DFT results

r2SCAN+rVV10//rev-vdW-DF2 gives CH3CH2OH adsorbed on Rh(111) precovered with 1.3 hfac per nm² (1.57 nm² cell, hfac: hexafluoroacetylacetonate) (remark: the same calculation in rev-vdW-DF2 missed its lab check on clean surfaces; the slab's lower magnetic state isn't used; the clean surface's cell may differ in width) a change in adsorbate binding energy from the clean surface (positive = weakened, negative = strengthened) of -0.49 eV. harmonic transition-state theory on RPBE//rev-vdW-DF2 gives the step cyclo[CH(SiCl2)CHCHCHCH]* → (C5H5)* + SiCl2* on Si/Ti-terminated C54-TiSi2(131) (axes a < b < c) a log₁₀ of the forward rate constant k_f (s⁻¹) at 200 °C of 6.4, a log₁₀ of the forward rate constant k_f (s⁻¹) at 300 °C of 7.7, a log₁₀ of the forward rate constant k_f (s⁻¹) at 400 °C of 8.6 and a log10 of the reverse rate constant in s⁻¹ at 300 °C, per site at unit coverages of -5.2.